Relaxed structures from a DFT study of the recoil ejection of Cl from the surface of a rearranged form of bare β-Ga2O3(010), then modified (O replaced by 2 Cl: 0.7 per nm²)

They can include metastable forms, forms that only their symmetry keeps from distorting, and reference structures, such as a clean host or a free molecule. Many lattices were held, and may come from another functional. Learned potentials proposed many of the starting structures, and made any amorphous part.

A slab (2 Cl, 48 Ga and 71 O atoms), relaxed in r2SCAN with the first 40 atoms held:
121
Lattice="11.595 0 0 -2.9132 11.8541 0 0 0 23.7" pbc="T T F"
O 1.456 0.069 2.014
O 7.253 0.069 2.014
O 1.499 3.641 2.036
O 7.296 3.641 2.036
O 4.134 3.983 2
O 9.931 3.983 2
O -1.263 7.878 2
O 4.535 7.878 2
O 1.372 8.219 2.035
O 7.17 8.219 2.035
O 1.416 11.791 2.014
O 7.213 11.791 2.014
Ga 1.415 1.8 2.404
Ga 7.213 1.8 2.404
Ga -0.049 4.481 2.366
Ga 5.748 4.481 2.366
Ga 2.92 7.38 2.366
Ga 8.718 7.38 2.366
Ga 1.456 10.06 2.404
Ga 7.253 10.06 2.404
Ga 4.34 0.983 3.488
Ga 10.137 0.983 3.488
Ga 3.006 4.064 3.47
Ga 8.803 4.064 3.47
Ga -0.135 7.796 3.471
Ga 5.663 7.796 3.471
Ga -1.469 10.877 3.488
Ga 4.329 10.877 3.488
O 0.099 5.854 3.574
O 5.896 5.854 3.574
O 2.772 6.006 3.574
O 8.57 6.006 3.574
O 0.068 2.008 3.723
O 5.866 2.008 3.723
O 2.818 2.07 3.684
O 8.616 2.07 3.684
O 0.053 9.79 3.684
O 5.85 9.79 3.684
O 2.803 9.852 3.722
O 8.6 9.852 3.722
O 4.307 0.005 5.096
O 10.118 0.013 5.118
O 1.581 3.899 5.126
O 9.964 4.121 5.074
O -1.332 7.752 5.085
O 4.458 7.772 5.062
O 1.281 7.954 5.134
O -1.418 11.843 5.118
O 4.361 11.823 5.136
Ga 1.365 1.926 5.205
O 7.357 3.908 5.156
O 4.133 4.156 5.162
Ga 0.019 4.907 5.185
Ga 5.793 4.924 5.216
Ga 2.834 6.909 5.219
Ga 8.639 6.902 5.227
O 7.085 7.966 5.173
Ga 1.525 9.937 5.177
Ga 7.338 9.953 5.205
Ga 7.177 1.904 5.268
Ga 4.364 1.051 6.61
Ga 10.155 1.083 6.644
O 2.824 2.085 6.646
O 8.623 2.089 6.577
Ga 8.821 4 6.611
Ga -0.193 7.781 6.62
Ga 5.573 7.841 6.576
O 0.066 9.77 6.602
O 0.179 1.926 6.702
O 5.93 1.965 6.724
O 0.043 5.892 6.722
O 5.865 5.961 6.745
O 5.912 9.792 6.662
O 2.771 9.85 6.661
O 8.562 9.878 6.697
Ga -1.476 10.844 6.672
Ga 4.325 10.843 6.704
Ga 3.004 4.103 6.774
O 8.623 5.928 6.794
O 2.86 6.031 6.834
Ga 1.451 9.933 8.008
Ga 1.497 1.929 8.099
O 1.553 3.81 8.128
Ga 7.301 9.974 8.094
O 1.389 11.807 8.081
O 10.173 0.035 8.18
O 10.078 3.842 8.151
O -1.362 7.954 8.183
O 1.28 8.043 8.209
O 4.481 8.075 8.163
O -1.445 11.842 8.228
O 4.311 11.838 8.249
O 7.308 3.809 8.29
O 4.257 4.004 8.269
Ga 0.061 4.85 8.273
Ga 5.837 4.965 8.315
Ga 8.722 6.902 8.384
Ga 2.887 7.075 8.382
Ga 6.707 1.869 8.496
O 7.262 8.072 8.453
Ga 8.718 0.063 9.346
Ga 0.048 11.793 9.384
Ga 8.803 3.709 9.521
Ga 5.71 8.122 9.619
O 2.583 1.727 9.732
O 8.371 1.86 9.701
O 0.034 5.986 9.679
O 5.718 6.14 9.722
Ga -0.107 8.065 9.66
O 0.448 9.995 9.678
O 6.188 10.075 9.677
O 5.485 1.884 9.816
O 8.725 5.675 9.792
Ga 4.051 2.955 9.915
O 2.786 6.645 10.098
Ga 4.197 5.818 10.817
Ga -1.369 6.027 10.89
O -1.096 7.78 11.197
O 4.031 4.123 11.304
Cl 9.966 3.941 11.709
Cl 5.061 7.909 11.815
